Simulation summary

Crystal & Theory & Remark & Result \\
\hline
orthorhombic FeAl$_{6}$ (100) on top of cubic C (110) & r2SCAN+rVV10 with HSE06 band edges & this method failed a lab check: a barrier's change between two metals on one substrate & electron barrier height 4.22 eV; hole barrier height 1.08 eV \\
Fm-3m TiN(100) on R-3m RbTbS2(10-14) & r2SCAN+rVV10 with HSE06 band edges & this method failed a lab check: a barrier's change between two metals on one substrate; 4f levels left out & electron barrier height 0.505 eV; hole barrier height 2.62 eV \\
monolayer ZrSe2 on TiN(110) & r2SCAN+rVV10 with HSE06 band edges & this method failed a lab check: a barrier's change between two contacts, against spectra & electron barrier height 0.205 eV; hole barrier height 0.837 eV \\
WGe$_{2}$/CdS (10$\bar{1}$0) & r2SCAN with HSE06 band edges & this method failed a lab check: a barrier's change between two contacts on one III–V crystal; this method failed a lab check: a barrier's change between two nitrides or other such compounds on Si or Ge & electron barrier height 0.399 eV; hole barrier height 1.76 eV \\
cubic HfRu (100) on top of tetragonal Ga$_{2}$Te$_{5}$ (101), coincidence cell 2 & r2SCAN+rVV10 with HSE06 band edges & this method failed a lab check: a barrier's change between two metals on one substrate & electron barrier height 1.11 eV; hole barrier height 0.389 eV \\
face-centered cubic Al (111) on top of trigonal MgBe$_{2}$N$_{2}$ (0001), coincidence cell 4 & r2SCAN+rVV10 with HSE06 band edges & this method failed a lab check: a barrier's change between two metals on one substrate & electron barrier height 2.60 eV; hole barrier height 2.83 eV \\
Fm-3m Pd(100) on I-42m Cu2CdGeTe4(001) & r2SCAN+rVV10 with HSE06 band edges & this method failed a lab check: a barrier's change between two metals on one substrate & electron barrier height 0.362 eV; hole barrier height 0.163 eV \\
Ir(111) on CuAlO2(01−12) (delafossite structure) & r2SCAN+rVV10 with HSE06 band edges & - & electron barrier height 2.15 eV \\
CuAu-I-type MnPt (101) on top of orthorhombic LaGaO$_{3}$ (110) & r2SCAN+rVV10 with HSE06 band edges & this method failed a lab check: a barrier's change between two metals on one substrate & electron barrier height 2.48 eV; hole barrier height 3.03 eV \\
tetragonal Pt$_{2}$Si (101) on top of monoclinic AlNbO$_{4}$ (001), coincidence cell 2 & r2SCAN+rVV10 with HSE06 band edges & this method failed a lab check: a barrier's change between two metals on one substrate & electron barrier height 1.28 eV; hole barrier height 3.83 eV \\
hexagonal C (0001) on top of rhombohedral ZnPdF$_{6}$ (0001) & r2SCAN+rVV10 with HSE06 band edges & this method failed a lab check: a barrier's change between two metals on one substrate & electron barrier height 0.422 eV; hole barrier height 3.48 eV \\
I-42m V3S(100) on Fm-3m MgO(100), fit 2 & r2SCAN+rVV10 with HSE06 band edges & this method failed a lab check: a barrier's change between two metals on one substrate & electron barrier height 2.53 eV; hole barrier height 4.16 eV \\